Simulation summary

| compound | space group | case | method | remark | result |
|---|---|---|---|---|---|
| Sn$_{2}$Cd$_{2}$La$_{3}$ | Immm, #71 | - | PBEsol | - | volume 29.6 Å3/atom |
| MgAu5Ag2 | I4/mmm | - | LAK | doubtful: it includes the strain energy of another functional's geometry | formation energy -0.16 eV atom⁻¹ |
| Tl₄CdHgSi₂Se₈ | P4̄2m | same cell size and shape as Tl₄CdHgSi₂Te₈ | LDA | - | effective mass of electrons 0.42 m_e |
| AlRb$_{3}$F$_{6}$ | I4/mmm, #139 | - | rSCAN | - | effective mass of electrons 0.53 m_e |
| TiO | P$\bar{6}$2m, #189 | +1.5% biaxial (0001) strain at constant perpendicular cell length | AM05 | - | calculated band gap 0.00 eV |
| RhFeSrAs$_{2}$ | C2, #5 | - | r²SCAN | - | electronic DOS in a window of about ±0.4 eV centered on the Fermi energy 0.446 states/eV per atom; configurational energy (I$\bar{4}$m2 ordering taken as zero) -27.15 meV atom⁻¹ |
| WSnSSe$_{3}$ | Pm, #6 | - | HSE06 | - | electronic DOS in a window of about ±0.2 eV centered on the Fermi energy 0.196 states/eV per atom |
| Si4CN3 | Cmmm | - | PET-MAD-S 1.6 (machine-learned potential) | - | G$_{H}$ 108.2 GPa; E$_{Hill}$ 278.6 GPa; Poisson's ratio (Hill) 0.288; longitudinal sound velocity v$_{l}$ (polycrystalline) 9.715 km s⁻¹; aggregate shear-wave velocity V$_{S}$ 5.302 km s⁻¹; θ$_{D}$ from elastic constants 847.2 K |